First-principles data

Crystal, Method, Remark, Thermochemical reaction threshold ΔE(0 K) [eV]
gas-phase dissociative electron attachment e⁻ + WO2(OH)(OtBu) → WO(OH)(OtBu) + O⁻, PBE0-D3(BJ)//ωB97X-D3(BJ), not checked against measurements, 5.60